amorphous indium gallium zinc oxide with an atomic ratio of In:Ga:Zn = 1:4:1, O atom (bonded to 1 In and 2 Ga at 1.83 to 2.13 Å), non-defective cell, melt-quench realization 5 by r²SCAN with semicore states (remark: such values missed their lab check; a learned potential made the glass) -> nuclear quadrupole coupling constant C_Q of ¹⁷O 6.49 MHz
first transition structure for uncatalysed aqueous hydrolysis of the Si-Si bond of the silicon cluster model SiF$_3$-SiH(SiH$_3$)$_2$, 3 further explicit waters, in pure water, associative path; at this point: Si-O forms by ωB97M-V/SMD//B3LYP-D4 -> WBI(Si–Si_leaving) 0.92, central Si atomic charge (IAO) 1.67 e, IAO partial charge of the leaving silicon atom -0.06 e, WBI(Si–O, forming) 0.22
amorphous indium gallium zinc oxide with an atomic ratio of In:Ga:Zn = 2:1:3, O atom (neighbours Zn at 1.92 Å (which has 4 O), Ga at 2.07 Å (5 O), Zn at 2.24 Å (5 O), In at 2.30 Å (5 O), In at 2.34 Å (5 O); 2.88 Å from the defect) at an O vacancy (charge +2; the missing O was bonded to 3 In and 1 Zn; nearest metals In at 2.3 Å, In at 2.3 Å, In at 2.4 Å, Zn at 2.8 Å and Zn at 3.3 Å), 1 eV smearing, energy calibration from the experimental ZnO peak position by LAK with a full core hole on r²SCAN geometries (remark: such values missed their lab check; a learned potential made the glass) -> rising-edge energy at 0.25 Mb in the O K-edge absorption spectrum 531.56 eV, E$_{centroid}$ (O K-edge XAS, 528–548 eV) 538.55 eV, energy of the 1st of 3 peaks in the oxygen K-edge X-ray absorption spectrum 533.0 eV, photon energy of O K-edge absorption peak 2 of 3 535.1 eV, E$_{peak}$ (O K-edge absorption, peak 3 of 3) 540.0 eV
reaction AlH(Me-amd)* → AlH* + Me-amd* on Al-terminated NiAl(100), Me-amd: N,N'-dimethylacetamidinate by r²SCAN+rVV10//rev-vdW-DF2 (remark: the same calculation in rev-vdW-DF2 missed its lab check) -> activation energy from the adsorbed reactant 0.72 eV
orthorhombic dinickel silicide (space group No. 62), vacancy-mediated La diffusion, Ni-site species + V_Ni pair, cell setting with b < a < c by r2SCAN (remark: this method missed its lab check; the whole cell distorts, so it may depend on the cell's size) -> extrinsic diffusion activation energy (fixed vacancy concentration) 0.59 eV
amorphous indium gallium zinc oxide with an atomic ratio of In:Ga:Zn = 2:1:2, O atom (bonded to 1 In, 1 Ga and 1 Zn; to 1 Ga and 2 Zn without the defect; 2.45 Å from the defect) at interstitial H (charge +1; as a hydroxyl; nearest metals Ga at 2.5 Å, Ga at 2.5 Å, Zn at 2.6 Å, In at 2.7 Å and In at 2.7 Å) by LAK on r²SCAN geometries (remark: such values missed their lab check; a learned potential made the glass; includes a lasting rearrangement of the glass) -> nuclear quadrupole coupling constant C_Q of ¹⁷O 4.14 MHz
polar orthorhombic (Pca21) Hf0.5Zr0.5O2 with Ga on 3.12% of the cation sites and P on 3.12% of the cation sites, stress-free, one quasi-random Hf15Zr15GaPO64 cell by HSE06 -> mean static dielectric constant at fixed strain 24.6, static k value along the long a-axis at fixed strain 19.7, constant-strain static dielectric constant, b-axis component 25.4, polar-axis (c) static dielectric constant, strain-clamped 28.7
perovskite compound GdScO$_3$, epitaxial (111) film, -2% in-plane biaxial strain, P21/c symmetry by HSE06 on r²SCAN+rVV10 geometries (remark: not checked against measurements; 4f levels left out) -> calculated E$_{gap}$ 6.2 eV
amorphous SiO2 with 1.4 free OH per nm², etch step (*O)3SiF + HF(g) → (*O)2SiF2 + *OH (HF breaking the Si-O back bond, with a neighbouring group of the surface as the proton's relay), at the Si that starts bonded to F at 1.58, O at 1.63, O at 1.63 and O at 1.65 Å, whose 1.63 Å bond breaks, 1.45 nm² cell by r²SCAN+rVV10 (remark: not checked against measurements; one patch of a glass that a learned potential made; one site of one small amorphous model; the surface is metastable, as it has a lower form) -> pre-reaction adsorption energy (negative = favorable) -0.63 eV, energy of reaction from isolated reactants to product at the most favorable site sampled -2.17 eV
reaction Ru(C6H6)(chd)* → Ru(chd)* + C6H6* on Al-terminated RuAl(100) precovered with 14.9 Al per nm², 1.61 nm² cell, chd: 1,3-cyclohexadiene by optB88-vdW//rev-vdW-DF2 (remark: the same calculation in rev-vdW-DF2 missed its lab check on clean surfaces' barriers; the barrier may be too high, as the path starts above the reactants' lowest state; the layer is metastable; DFT didn't follow the whole path; the clean surface's value is doubtful) -> ΔE$_{TS}$ relative to the clean surface (gas-phase reference for both) -0.17 eV
first transition state in the aqueous cleavage of the Si-O bond of Si(CH2CH2CF3)(OH)2-OSiH3 (a cluster model of a low-k film or a silane's monolayer) by water (helped by H3PO4), 3 further explicit waters, etchant at 1 mol/L, associative path; at this point: Si-O forms by ωB97M-V/SMD//B3LYP-D4 -> Si–O(leaving group) Wiberg bond index 0.61, central Si atomic charge (IAO) 1.78 e, IAO partial charge of the leaving oxygen atom -1.00 e, WBI(Si–O, forming) 0.21
luzonite Ga$_{0.75}$Al$_{0.25}$As (space group No. 215), $\mathrm{Nb_{Ga}}$ center, ordered phase of the alloy by r²SCAN with HSE06 band edges (remark: less sure for a partly filled d or f shell) -> (+/0) charge transition level above the VBM 0.45 eV, (+/0) charge transition level below the CBM 1.22 eV
indium zinc oxide (amorphous, 1 In per 5 Zn), Zn atom (bonded to 4 O; 3.10 Å from the defect) at an O vacancy holding one H (charge -1; as H on metal; the missing O was bonded to 2 In and 1 Zn; nearest metals In at 1.7 Å, Zn at 1.8 Å, In at 2.6 Å, Zn at 2.8 Å and In at 3.0 Å) by LAK on r²SCAN geometries (remark: such values missed their lab check; a learned potential made the glass; it may ionize in a larger cell; metals trap two of the electrons, and in HSE06 such forms are almost never as stable as charge +1) -> C_Q(⁶⁷Zn) 35.3 MHz
interstitial H near the interface of SiO2 on Si(001) (model 2), 7.0 Å into the Si from interface 2, bonded to 2 Si at charge +1, bonded to 1 Si at charge -1 by TASK (remark: one site in one model; shallow levels aren't counted; its depth differs with its charge) -> stable charge state at the Si VBM 1 e, stable charge state with the Fermi level at the conduction band minimum of Si -1 e
Au atom inserted into amorphous HfO$_2$, q = +2, E$_F$ = E$_g$/2 above the VBM, average of the lowest-energy sites of all cells by HSE06 on r²SCAN geometries (remark: not checked against measurements; a learned potential made the glass; the glass settled further in some cells; this method may prefer other sites) -> incorporation energy relative to an isolated Au atom 0.83 eV
bare tetragonal SrTiO3(001), TiO2-ended, ordered monolayer of the carboxylic acid C11H5F17O2 (R-COOH → RCOO* + H*, R = 1H,1H,2H,2H-perfluorodecyl, H* on a surface anion) by optB88-vdW on rev-vdW-DF2 geometries (remark: this kind of calculation missed its lab check) -> most stable coverage by energy per molecule (among 1.65, 2.2 and 3.3) 1.65 molecules/nm²
amorphous Zn$_2$SiO$_4$ network, reaction Si-O + H2 → Si-H + H-O of one molecule with one Si-O bond, attack on Si with 4 O ligands, at one bond of length 1.6 Å selected for a low TS, leaving O attached to 1 Si and 1 Zn at 109° relative to the bond by PBE0-D3(BJ) on r²SCAN+rVV10 geometries (remark: barely checked against measurements; a learned potential made the glass; probably about 0.2 eV too low, to judge by coupled cluster on molecules; the search is unsure in glasses with a metal; reducing the cations instead may be far more favourable; the highest of 2 saddles; a higher saddle may lie on the way) -> saddle-point energy (isolated molecule + pristine glass taken as zero) 1.14 eV
titanium at the coincidence-lattice interface between Ru(0001) and the N-terminated (0001) face of WC-type TaN, Γ = 1/1.01 atoms/nm², 16:13 interface supercell, twisted by 13.9°, TaN lattice strained 2.2% and 2.2% by RPBE (remark: not checked against measurements; an idealized interface, with no sites tried inside the TaN) -> energy change on moving the solute from a substitutional site in bulk Ru to the most stable segregation site -2.09 eV
gaseous Co(SiH3)(CO), name: carbonyl(silyl)cobalt by G0W0@ωB97X-D3(BJ)//ωB97X-D3(BJ) (remark: not checked against measurements) -> binding energy of occupied level 13 counted down from the HOMO, degenerate levels counted once 16.8 eV, binding energy of occupied level 14 counted down from the HOMO, degenerate levels counted once 17.2 eV, binding energy of occupied level 15 counted down from the HOMO, degenerate levels counted once 20.2 eV, binding energy of occupied level 16 counted down from the HOMO, degenerate levels counted once 36.3 eV
gas-phase ligand-exchange reaction Pt(CH$_2$CHCH$_2$)$_2$ + SiCl(CH$_3$)$_3$ → Pt(CH$_2$CHCH$_2$)Cl + Si(CH$_2$CHCH$_2$)(CH$_3$)$_3$ by PBE0-D3(BJ)//ωB97X-D3(BJ) (remark: not checked against measurements; part of the path wasn't followed, so the barrier may be higher) -> TS enthalpy at 298 K relative to separated reactants (singlet pathway, step 2 of 2) 115.2 kJ/mol
the aqueous oxidation of the Ge-H bond of GeH(SiH3)F-H (a cluster model of SiGe) by H2O2, 3 further explicit waters, etchant at 1 mol/L, an alternative to the lowest path found, one-step oxidation by ωB97M-V/C-PCM//B3LYP-D4 (remark: this method missed its lab check; probably too high, as this functional overestimates saddles with a long O-O bond; ωB97M-V's barriers for Ge and SiGe are far above those from measured etch rates) -> overall free-energy barrier ΔG‡ (25 °C, largest climb from the reactants or any earlier minimum) 149.1 kJ/mol
reactant complex of the gas-phase ligand exchange MoO2(acac)2 + Al(CH3)3 → MoO2(acac)(CH3) + Al(acac)(CH3)2, singlet; acac: acetylacetonate by ωB97X-V -> Al–O distance (bond formed in the reaction) 3.61 Å, Mayer bond index of the Al-O bond that the reaction creates 0.00
the aqueous cleavage of the Si-Si bond of SiH2-Si on an edge of a ten-atom cage cut from silicon and capped with H, as on a (100) face (a cluster model of silicon) by HF with H3O⁺, 3 further explicit waters, etchant at 1 mol/L, its parts already together, direct path with no adduct by ωB97M-V/SMD//B3LYP-D4 (remark: this method missed its lab check) -> electronic part (gas phase) of the Gibbs activation barrier at 25 °C 123.5 kJ/mol, solvation contribution to the Gibbs free energy of activation (implicit solvent, 25 °C) -53.4 kJ/mol, zero-point component ΔE$_{ZPE}$ of the Gibbs activation energy at 25 °C 3.9 kJ/mol, thermal enthalpy contribution to the Gibbs free energy of activation at 25 °C 1.5 kJ/mol, activation entropy term −TΔS‡ at 25 °C 53.5 kJ/mol
the reaction SiH2Cl2* → SiH2Cl* + Cl* on Ru/Si-terminated CsCl-type RuSi(110) precovered with 12.3 O per nm², 0.97 nm² cell by r²SCAN+rVV10//rev-vdW-DF2 (remark: the same calculation in rev-vdW-DF2 missed its lab check on clean surfaces' barriers; the layer has a lower arrangement that the search missed; the surface itself rearranges; the layer rearranges into a higher form than its reference, and a lower one may exist; the search may have missed a lower arrangement of the layer; may include a further rebuilding of the surface; only an estimate, as no saddle converged; it binds differently on the clean surface) -> ΔE$_{TS}$ relative to the clean surface (gas-phase reference for both) 2.34 eV